Compound  Symmetry  Theory  Result
manganese nickel arsenide Mn$_2$NiAs  Cmcm, no. 63  r²SCAN  maximum on-site magnetic moment 3.92 μ_B; saturation magnetization 0.00 T; absolute spin polarisation at the Fermi level 0.0 %; energy by which FM order is favored over the best competing order -97 meV per magnetic atom
InSnCl3  Pna21  HSEsol  mean atomic volume 32.1 Å3/atom
LiCaCrF6  P-31c  r²SCAN+U  mean atomic volume 12.2 Å3/atom
MnVO$_3$(SO$_4$)  P2$_1$, no. 4  r²SCAN+rVV10  mass density 3.04 g cm⁻³